When a Si dangling bond (backed by two Si and one O) near the interface of HfO2/SiO2 on Si(001) (0.6 Å into the Si from interface 1, the upper (001) face of Si against SiO2, total charge +1, reaction: Si-H → bare Si + H in a nearby bond) is calculated with DFT-HSE06 (remark: one path at one site in one model; this method missed its lab check), the E_TS relative to neutral passivated site + hole at Si VBM is 2.42 eV.